First-principles data

According to LAK, S1 Se1 Sn2 Te2 [P2/m] has a density of states within about 0.4 eV of the Fermi energy of 0.177 states/eV per atom.
At the PBE level, Br substituting for Te (site 2 of 3) in In4GaTe5 [R-3m] (6.67% Br) shows a density of states within about 0.4 eV of the Fermi energy of 0.458 states/eV per atom.
At the PBE level, Pt substituting for Ni in hcp Ni [P63/mmc] (6.25% Pt) shows a density of states within about 0.4 eV of the Fermi energy of 1.626 states/eV per atom, a spin polarization P close to the Fermi level of -67.79 %, a M_tot per cell of 9.882 μ_B and a maximum site-projected spin moment of 0.704 μ_B.
At the LDA level, S-site Br in Mo1 S2 Te2 Ti1 [P-6m2] (1 in 8) (remark: doubtful) shows a density of states within about 0.4 eV of the Fermi energy of 0.722 states/eV per atom.
At the LDA level, neutral antisite Se on the Te sublattice in S2 Se1 Te1 Zr2 [P3m1] (24-atom cell) shows a density of states within about 0.4 eV of the Fermi energy of 0.471 states/eV per atom.
According to PBE, Ni-site Co (next to 4 Pt and 6 Si) in Ge3 Ni4 Pt4 Si5 [Pm] (1 in 8) has a density of states within about 0.4 eV of the Fermi energy of 0.275 states/eV per atom.
According to rSCAN, Zn-site As in Li3 Zn1 [Fm-3m] (1 in 8) has a density of states within about 0.4 eV of the Fermi energy of 0.355 states/eV per atom.
At the PBEsol level, Si-site P (next to 1 Si and 3 Sn) in Si1 Sn1 [P3m1] (1 in 12) shows a density of states within about 0.4 eV of the Fermi energy of 0.243 states/eV per atom.
At the optB88-vdW level, Te-site Cl (next to 3 Sc) in Sb1 Sc1 Se1 Te2 [R3m] (25% Cl) shows a density of states within about 0.4 eV of the Fermi energy of 0.458 states/eV per atom.
According to PBE+D3(BJ), Ti-site vanadium in Hf1 Se4 Ti1 [P-3m1] (1 in 4) has a density of states within about 0.4 eV of the Fermi energy of 0.318 states/eV per atom, a spin polarization P close to the Fermi level of 35.61 %, a M_tot per cell of 1.277 μ_B and a maximum site-projected spin moment of 1.244 μ_B.
According to r2SCAN, a Mn substitutional in elemental silver (Ag) [Fm-3m] (1 in 27) (remark: doubtful: the k-mesh, or the interpolation on it, may be too coarse) has a density of states within about 0.4 eV of the Fermi energy of 0.255 states/eV per atom and a spin polarization P close to the Fermi level of -0.92 %.
According to PBEsol, C7 Ge1 Si8 [Pm] has a density of states within about 0.4 eV of the Fermi energy of 0.085 states/eV per atom.